Calculated properties

crystal & space group & case & method & remark & result \\
\hline
Ba1 I1 O2 Sc1 & Cmcm, #63 & (100) face, 6.0 Å film & HSEsol & - & ionization energy 6.99 eV \\
B1 Ga1 S2 & P-6m2, #187 & point defect C_B, under -1.2% of biaxial strain in the (0001) plane (on the ordered crystal's own axes), 12.5% C & rev-vdW-DF2 & doubtful: the moment doesn't fit the electron count, so bands are partly filled on this k-mesh & net spin magnetization integrated over the cell 0.875 Bohr magnetons; maximum site-projected spin moment 0.262 Bohr magnetons \\